DFT results

- CaMnCoP₂ [I-4m2, no. 119]: r2SCAN meta-GGA shear modulus 39.1 GPa, Young's modulus 96.9 GPa, Poisson ratio 0.24, density 4.44 g/cm³, hydrostatic bulk modulus 55.1 GPa, universal anisotropy index 1.5